Simulation summary

formula	symmetry	system	theory	remark	result	expt.
hexagonal InGaO$_3$	-	-	revM06	-	calculated largest gap near E$_F$ 5.282 eV; calculated HOMO-LUMO energy gap ΔE$_{HL}$ 5.282 eV	InGaO3 (β-Ga2O3 type, C2/m): band gap 3.3 eV (approximate)
orthorhombic Sc$_2$InN$_3$	Cmcm	(001) surface, 9.1 Å slab	r²SCAN	-	conduction band minimum below the vacuum level 2.31 eV	-
Hf2PdSi2	C2/m	Ge substituting for Si (next to 5 Hf, 3 Pd and 1 Si), 1 in 12	PET-OMAD-S (machine-learned potential)	-	substitution energy E$_{sub}$ 0.53 eV	-
monoclinic HfV$_2$SnS$_8$	Pm	two-dimensional (2D) nanosheet, 1-layer slab	r²SCAN+D3(BJ)	-	calculated E$_g$ 0.00 eV	-
Sc2Co2Si	C2/m	neutral Si vacancy, 35-atom cell	r²SCAN	-	density of states N(E) averaged over approximately E$_F$ ± 0.4 eV 0.886 states/eV per atom	-
Li8PtO6	R-3	Mn substituting for Li (12-fold site), 6.25% Mn	PBEsol+DMFT	-	maximum dynamically screened moment of a d shell in the paramagnetic state 3.891 μB; max. instantaneous d moment 3.970 μB	-
tetragonal MgHfIr$_2$	P4/mmm	-	r²SCAN	-	calculated HOMO-LUMO energy gap ΔE$_{HL}$ 0.000 eV	-
monoclinic W$_3$Mo$_2$S$_5$Se$_5$	Cm	two-dimensional (2D) nanosheet, 2-layer stack	r²SCAN+D3(BJ)	doubtful	VBM depth below vacuum 5.22 eV	-
orthorhombic Ti$_2$As	Pnma	(001) surface, 8.1 Å slab	r²SCAN	-	mean distance to the closest neighbouring atom 2.565 angstrom; geometric slab thickness excluding atomic radii 6.350 angstrom; shortest interatomic contact 2.521 angstrom	-
monoclinic Mo$_2$Ge$_3$	C2/m	neutral Mo interstitial (Mo$_{\mathrm{i}}$), 30-atom host supercell	PBEsol	-	density of states N(E) averaged over approximately E$_F$ ± 0.4 eV 0.513 states/eV per atom	-
TaSn2PtSe8	P3m1	-	r²SCAN+rVV10	-	lattice parameter a 3.716 angstrom; c 24.25 angstrom	-
hexagonal lead monosulfide	P6$_3$/mmc	(11-20) surface, 12.2 Å slab	revTPSS	-	VBM depth below vacuum 4.28 eV	PbS (Fm-3m): ionisation energy 5 eV (photoemission threshold)
tetragonal HfTaSi	P4/nmm	(100) surface, 7.6 Å slab	PBEsol	-	calculated E$_g$ 0.00 eV	-
Sc8TeSe3	Amm2	-	PBEsol	-	density of states N(E) averaged over approximately E$_F$ ± 0.4 eV 0.836 states/eV per atom; excess enthalpy over a mechanical mixture of I4/mmm Sc$_2$Te and I4/mmm Sc$_2$Se 16.27 meV atom⁻¹	-
Ti3Cr3CN5	P3m1	neutral Cr vacancy (site 3 of 3), 48-atom cell	r²SCAN	not the ground state	mean outward relaxation of the nearest neighbours around the defect 0.128 angstrom; maximum host-atom displacement 0.187 angstrom	-
Mg2Sc2Zr	-	(001) film, about 11 Å thick (on the ordered crystal's own axes)	PBEsol	-	workfunction 3.12 eV	-
HfSTe	P-3m1	Sb substituting for Te, 1 in 8	r²SCAN	doubtful: it includes the strain energy of another functional's geometry	substitution energy E$_{sub}$ 1.46 eV	-
monoclinic HfZr$_3$S$_6$	C2/m	Te on the S site (TeS) (site 2 of 2), substitution level 1/18	vdW-DF3-opt1	doubtful: the cells may differ in a second way, such as a distortion that only some of them made, so their differences needn't come from the stated change	density of states N(E) averaged over approximately E$_F$ ± 0.4 eV 0.364 states/eV per atom	-
trigonal BiSb$_5$Se$_2$Te$_7$	P3m1	neutral Sb vacancy (VSb) (site 5 of 5), pure-element reservoirs, 45-atom supercell	r²SCAN+D3(BJ)-ATM	doubtful: it includes the strain energy of another functional's geometry	formation energy 1.50 eV	-
hexagonal Sr$_2$Au$_3$Al$_6$	P-62m	(10-10) surface, 6.9 Å slab	SG4	doubtful: it includes the strain energy of another functional's geometry	specific surface energy 1.06 J/m²	-
Bi2In2Sb2Te9	Cm	-	r²SCAN+D3(BJ)	-	calculated direct band gap 0.357 eV	-
MgPd2Ga	P4/mmm	Cd substituting for Ga, 1 in 8	LDA	-	density of states N(E) averaged over approximately E$_F$ ± 0.4 eV 0.381 states/eV per atom	-
trigonal Pt$_3$Pd$_2$Zn$_4$	P-3m1	(11-20) surface, 4.3 Å slab	BLYP	doubtful: it includes the strain energy of another functional's geometry	specific surface energy 0.95 J/m²	-
rhombohedral PtPd$_3$Ga$_4$	R3	-	optPBE-vdW	-	density of states N(E) averaged over approximately E$_F$ ± 0.4 eV 0.267 states/eV per atom	-
orthorhombic CoCuCrS$_4$	P222	-	LDA	doubtful	cell volume per atom 18.0 Å³ per atom	-
La6CoTe2	P31m	neutral La vacancy (14-fold site), 27-atom cell, from the pure elements	r²SCAN	-	formation energy 1.55 eV	-
monoclinic NaTi$_5$Se$_8$	C2/m	neutral Na interstitial (Na$_{\mathrm{i}}$), pure-element reservoirs, 28-atom supercell	r²SCAN	-	formation energy -0.50 eV	-
rhombohedral MoPd$_2$	R-3m	(0001) surface, 13.5 Å slab	r²SCAN	-	mean distance to the closest neighbouring atom 2.724 angstrom; geometric slab thickness excluding atomic radii 11.19 angstrom; shortest interatomic contact 2.714 angstrom	-
rhombohedral Ca$_3$PtZn$_8$	R-3m	neutral Ca vacancy (VCa) (16-fold site), 48-atom host supercell	r²SCAN+SOC	-	density of states N(E) averaged over approximately E$_F$ ± 0.4 eV 0.396 states/eV per atom	-
trigonal TiTa$_3$Nb$_2$C$_3$	P3m1	W on the Ta site (WTa) (site 1 of 3), substitution level 1/12	r²SCAN	-	lattice parameter a 3.101 angstrom; c 14.81 angstrom; average distance from the dopant site to its 3 nearest neighbors 2.140 angstrom; relative change in volume per atom -0.535 %	-
orthorhombic VCoSi	Pnma	-	SevenNet-0 (machine-learned potential)	-	formation energy per atom -0.61 eV atom⁻¹	-
tetragonal BeAgVO$_4$	I-4	neutral Be interstitial (Be$_{\mathrm{i}}$), pure-element reservoirs, 35-atom supercell	r²SCAN+D3(BJ)-ATM	-	formation energy -0.58 eV	-